Task: estimate the r2SCAN+rVV10 result for Ni3Sn4(001) on a Li3TaO4(001) substrate.
Answer: minimum atom–atom distance between film and substrate 2.07 Å and interface dipole Δ 0.96 eV

Task: estimate the r2SCAN+rVV10 result for Hf3AlN(021) on an AgAlS2(101) substrate.
Answer: minimum atom–atom distance between film and substrate 2.50 Å and interface dipole Δ 0.04 eV

Task: estimate the r2SCAN+rVV10 result for Sm(0001) on a CdAs2O6(10-11) substrate.
Answer: minimum atom–atom distance between film and substrate 2.15 Å and interface dipole Δ -1.59 eV

Task: estimate the r2SCAN+rVV10 result for ZrMo2(100) on an orthorhombic perovskite BaTiO3(010) substrate.
Answer: minimum atom–atom distance between film and substrate 2.05 Å and interface dipole Δ -0.13 eV

Task: estimate the r2SCAN+rVV10 result for cubic TaN(100) on a Sc2Si2O7(010) substrate.
Answer: minimum atom–atom distance between film and substrate 2.11 Å and interface dipole Δ 0.48 eV

Task: estimate the r2SCAN+rVV10 result for Zn(0001) on a LaTaO4(001) substrate.
Answer: minimum atom–atom distance between film and substrate 2.04 Å and interface dipole Δ 1.51 eV

Task: estimate the r2SCAN+rVV10 result for Ti5Te4(100) on a cubic ZrO2(110) substrate.
Answer: minimum atom–atom distance between film and substrate 1.95 Å and interface dipole Δ 1.90 eV

Task: estimate the r2SCAN+rVV10 result for TaN(11-20) [P-6m2] on a NdBO3(101) substrate.
Answer: minimum atom–atom distance between film and substrate 2.06 Å and interface dipole Δ 2.41 eV

Task: estimate the r2SCAN+rVV10 result for Ni(100) on a Cu2HgGeS4(001) substrate.
Answer: minimum atom–atom distance between film and substrate 2.16 Å and interface dipole Δ 0.22 eV

Q: What does r2SCAN+rVV10 give for Cu(111) on an Y2Si2O7(110) substrate?
A: The minimum atom–atom distance between film and substrate is 2.07 Å and the interface dipole Δ is 1.05 eV.

Q: What does r2SCAN+rVV10 give for YMg(111) on a SrMg2N2(0001) substrate?
A: The minimum atom–atom distance between film and substrate is 2.23 Å and the interface dipole Δ is 0.78 eV.

Q: What does r2SCAN+rVV10 give for Ti(10-10) on a SnS2(0001) substrate?
A: The minimum atom–atom distance between film and substrate is 2.29 Å and the interface dipole Δ is -2.07 eV.